Computed values

compound  system  functional  remark  O 1s binding energy (referenced to the vacuum level of the adsorbate-free surface, calibrated to one measured line) [eV]  O 1s core-level shift with respect to the substrate line [eV]
monoclinic HfO$_{2}$(001) hydroxylated to 7.6 bridged OH groups/nm²  surface O atom (bonded to 2 Hf, and to Al of the adsorbate; 0.6 Å below the adsorbate-free surface's top heavy atom) beside the adsorbed product of the step O-H* + AlCl3 → O-AlCl2* + HCl, at a coverage of 0.95/nm²  HSE06 ΔSCF on r2SCAN+rVV10 geometries  its lab check passed, but had no case like this; the product may have lower forms  535.30  -0.01
amorphous SiO2 with 2.1 OSiMe3 and 2.1 OH per nm²  surface O atom (bonded to Si, and to Hf of the adsorbate; 3.2 Å below the adsorbate-free surface's top heavy atom) beside reacted Hf(OMe)4 (turned into C4H13HfO4 (with H from the slab, on O)), coverage 0.69 per nm²  HSE06 ΔSCF on r2SCAN+rVV10 geometries  its lab check passed, but had no case like this; one small patch, and a learned potential made the glass; the surface is metastable, as it has a lower form; other products may be lower  535.39  -2.15